Simulation summary

Calculations on B2 VTc(110) grown on marcasite-type NiSb2(010) with r²SCAN+rVV10 yield a work of separation of 2.57 J/m², a shortest distance across of 2.59 Å and a contact potential of 0.0394 eV.
Calculations on cubic RbCaF3(110) grown on cubic Ge(110), coincidence cell 2 with r²SCAN+rVV10 yield a work of separation of 0.699 J/m², a shortest distance across of 1.90 Å and an interface dipole of -1.52 eV.
With r²SCAN+rVV10 with HSE06 band edges, we obtain for orthorhombic InS(010) contacted by MAX-phase Zr2InN(0001) (remark: this method failed a lab check: a barrier's change between two metals on one substrate) an electron barrier of 0.780 eV and a hole barrier of 1.11 eV.
Calculations on hcp Tl(10-11) grown on hexagonal Si3N4(10-10) with r²SCAN+rVV10 yield a shortest distance across of 2.26 Å and an interface dipole of -2.32 eV.
Calculations on rhombohedral NaHoS2(0001) grown on orthorhombic Rb2PtS2(011) with r²SCAN+rVV10 yield a work of separation of 0.767 J/m², a shortest distance across of 2.70 Å and an interface dipole of -0.451 eV.
With r²SCAN+rVV10 with HSE06 band edges, we obtain for P4/nmm BiOBr(001) on C2/c ZrMo2O8(001) a valence offset (film less substrate) of 1.21 eV and a conduction offset (film less substrate) of -0.323 eV.
With HSE06 with spin–orbit coupling, we obtain for the InxAl1−xP (x = 0.4375)–In0.1875Al0.1875Ga0.625As heterointerface (substrate: AlP0.5625Sb0.4375(001)) an electron barrier from the first layer into the second of -0.143 eV, a hole barrier from the first layer into the second of -0.599 eV, a calculated first layer's gap of 1.95 eV and a calculated second layer's gap of 1.21 eV.
With r²SCAN+rVV10 with HSE06 band edges, we obtain for tetragonal TeO2(110) contacted by TaN(10-10) [P-62m] (remark: this method failed a lab check: a barrier's change between two metals on one substrate) an electron barrier of 1.50 eV and a hole barrier of 2.63 eV.
Calculations on P4/mmm NbRu(101) on F-43m YNiSb(110), fit 2 with r²SCAN+rVV10 yield a shortest distance across of 2.45 Å and an interface dipole of 0.978 eV.
With r²SCAN+rVV10 with HSE06 band edges, we obtain for a rhombohedral KSmS2(10-11)/tetragonal CuGaS2(110) heterostructure (remark: 4f levels left out) a valence offset (film less substrate) of -0.575 eV and a conduction offset (film less substrate) of 0.332 eV.
Calculations on tetragonal ZrH2(101) grown on cubic InAs(110), coincidence cell 2 with r²SCAN+rVV10 (remark: this method failed a lab check: work of separation) yield a work of separation of 1.25 J/m².
With r²SCAN+rVV10, we obtain for CaPtGa (Pnma) a work of adhesion to sapphire(0001) by r2SCAN+rVV10 of 2.00 J/m².